Task: estimate the r2SCAN result for Sb_Si at the metastable coincidence interface of tetragonal MoSi₂(110) with O-terminated α-quartz SiO₂(0001) (Si-site substitutional solute 0.5 Å off the interface plane, 1 solute per 1.59 nm², 9:7 surface-cell ratio, 19° in-plane rotation, SiO₂ under 4.4% and 4% strain) (remark: not checked against measurements; an idealized interface, with no sites tried inside the SiO2; the partner has distorted; the clean interface may be only metastable; the host has moments that may be an artifact; the solute relaxes over 1 Å off that site).
Answer: solute segregation energy, referenced to a substitutional site in bulk MoSi₂ (negative values favour segregation) -1.43 eV

Q: What does r2SCAN give for Ti_Mo substitutional defect at the coincidence-site interface of tetragonal-phase MoSi₂(110) and N-terminated TiN(111) (A = 0.71 nm² per solute, coincidence lattice of 4:9 surface meshes, azimuthal rotation 0.1°, TiN strained by 0.9% and 0.6%) (remark: not checked against measurements; an idealized interface, with no sites tried inside the TiN; the solute relaxes over 1 Å off that site)?
A: The segregation energy at the most stable site, relative to a substitutional site in bulk MoSi₂ (negative = favorable segregation) is -2.62 eV.

Task: estimate the r2SCAN result for Ta substituting for Si at the (211) twin boundary in C11b MoSi2 (one solute atom per 0.85 nm²) (remark: not checked against measurements).
Answer: segregation energy at the most stable site, relative to a substitutional site in bulk MoSi₂ (negative = favorable segregation) -2.73 eV